DFT results

compound	symmetry	case	theory	remark	result
3C-SiC	-	N interstitial defect, 3C polytype, charge +2, spin 1/2, about C2v symmetry	DD-PBE0 on HSE06 geometries	-	spin population summed over all C atoms 0.35 electrons; spin population summed over all N atoms 0.47 electrons; spin population summed over all Si atoms 0.18 electrons
pristine Ir(111)	-	surface Ir atom (bonded to 9 Ir, and to Cl of the adsorbate; level with the adsorbate-free surface's top heavy atom; one of 5 alike) beside reacted GeCl4 (split into Cl3Ge (on Ir) and Cl (on Ir)), coverage 0.98 per nm²	RPBE ΔSCF on r2SCAN+rVV10 geometries	its lab check passed, but had no case like this; other products may be lower	Ir 4f7/2 binding energy (referenced to the Fermi level, calibrated to one measured line) 60.49 eV; iridium 4f7/2 core-electron binding energy shift (ΔCEBE) from the same level in the substrate -0.32 eV
amorphous phase of In-Ga-Zn-O with 1:4:1 cation stoichiometry	-	O atom (bonded to 2 In and 1 Ga; 3.24 Å from the defect) at an O vacancy (charge +2; the missing O was bonded to 1 In and 2 Ga; nearest metals Ga at 2.6 Å, In at 2.7 Å, Ga at 3.1 Å, Ga at 3.3 Å and Zn at 3.4 Å)	r²SCAN	not checked against measurements; a learned potential made the glass; includes a lasting rearrangement of the glass; without the cell's charged background, about 0.2 eV higher per unit of positive charge; with the core hole its sign may differ	O 1s binding energy shift in the initial-state approximation, relative to the O mean in the pristine film 0.21 eV; initial-state O 1s core-level binding energy shift relative to the same atom in the defect-free structure 0.09 eV
zinc-blende GaAs	F-43m	interstitial Ga, charge +1, atom: Ga with 4 As at 2.41 to 2.55 Å and 1 Ga at 2.64 Å, bonded to the defect's own Ga	r²SCAN	-	ground-state partial charge on gallium from Bader analysis 0.62 e; change in Ga Bader charge relative to the perfect crystal -0.05 e
amorphous hydrogenated silicon nitride (SiN:H) with 20 atomic percent hydrogen (simulation cell Si44N62H26)	-	reaction Si-N + CH3OH → Si-OCH3 + H-N of one molecule with one Si-N bond, at one 1.76 Å bond picked as typical, with the attacked Si bonded to 4 N, and the leaving N to 3 Si at angles of 120° and 122° to the bond, in the product	r2SCAN+rVV10	the glass is a bond-switching model; the attacked bond doesn't fully break	internuclear distance r between the attacked silicon and the leaving nitrogen 1.92 Å; distance of the molecule's oxygen atom from the attacked silicon atom 1.76 Å; d(O_molecule–H_transferred) 3.31 Å; leaving N–transferred H separation 1.02 Å
initially bare Al(110), after adsorbing 8.9 N per nm²	-	0.90 nm² cell	r2SCAN+rVV10	a rebuilt layer, which a real surface needn't reach	average Bader charge, before surface modification, on surface Al atoms that receive 1 added N 0.06 e; avg. Al-Al back bond length, surface before modification, intact bonds, surface Al with 1 added N 2.822 Å; dbb(Al–Al), mean over intact back bonds, after modification, surface Al bonded to 1 added N 2.831 Å
V_O in amorphous In-Zn-O (In:Zn = 1:1 at. ratio)	-	162-atom sample no. 7	HSE06 + transition-state theory with r2SCAN prefactors	a learned potential made the glass; not checked against measurements; corrected for the glass's own relaxation	log D (base 10, D in cm²/s) for the +2 charge state at 100 °C -20.4; log D (base 10, D in cm²/s) for the +2 charge state at 200 °C -16.3; log D (base 10, D in cm²/s) for the +2 charge state at 300 °C -13.7; log D (base 10, D in cm²/s) for the +2 charge state at 400 °C -11.9
Co3O4	Fd-3m	-	optB88-vdW//rev-vdW-DF2	not checked against measurements; open d shells are described poorly without a U	heat of formation at 298 K from solid cobalt and O2 gas at 1 bar, with harmonic phonons -1.261 eV atom⁻¹
electron-attachment-induced fragmentation of vapor-phase HfHCl into HfH⁻ and neutral Cl	-	-	r2SCAN-D4//ωB97X-D3(BJ)	not checked against measurements	thermochemical onset at 0 K 4.81 eV
SiH2F2* → SiHF2* + H* on Rh(211)	-	-	optB88-vdW//rev-vdW-DF2	the same calculation in rev-vdW-DF2 missed its lab check; it probably has a faster way to split; no saddle, as the path falls straight to the products; a reactant or product has no intact minimum; further bonds break past the saddle	barrier along the proposed path, relative to the gas-phase reactant -2.32 eV
α-cristobalite SiO2(101) with 4.9 Q³ silanols/nm²	-	N atom (bonded to 2 C and Ga) of intact adsorbed Ga(NMe2)3, coverage 0.61 per nm²	r2SCAN+rVV10	at best metastable, as a reacted form is lower	d_min(N–C) 1.45 Å; longest N–C bond 1.46 Å; length of the N–Ga bond 1.88 Å; height z (z = 0 at the top heavy atom of the adsorbate-free surface) 2.7 Å
S(O)2(OH)(OOH) + SiH2(GeH3)2 reaction yielding H2SO4 + SiH2(GeH3)(OGeH3) in water	-	undissociated molecules at 1 mol/L in pure water, no explicit solvent	ωB97M-V/C-PCM//B3LYP-D4	checked against only a few measurements	reaction free energy at 25 °C -436.6 kJ mol⁻¹
the gas-phase ion-pair formation e⁻ + AlCl2(AsH3) → AlCl(AsH3)⁺ + Cl⁻ + e⁻	-	-	PBE0-D3(BJ)//ωB97X-D3(BJ)	not checked against measurements	thermochemical onset at 0 K 7.48 eV
OH adsorbed on the Mo(110) surface precovered with 1.7 × 10^14 (CH3)3CN/cm²	-	1.75 nm² cell	r2SCAN+rVV10//rev-vdW-DF2	the same calculation in rev-vdW-DF2 missed its lab check on clean surfaces; the clean surface's cell may differ in width	change in adsorbate binding energy from the clean surface (positive = weakened, negative = strengthened) 0.01 eV
rocksalt MgO	-	Li-on-Mg substitution complexed with an O monovacancy, in its lowest form at each charge	DD-r2SCAN	not checked against measurements	donor level (+1/0) above Ev 4.28 eV; pressure derivative of the (+1/0) level position above the valence-band maximum -11 meV/GPa; rate of change with pressure of EC − ET for the (+1/0) level 76 meV/GPa
SiF2/TiN(100), clean surface	-	coverage 0.86 per nm², intact	rev-vdW-DF2	the same calculation in r2SCAN+rVV10 missed its lab check	adsorbate binding energy Eb (more negative = stronger binding) -1.75 eV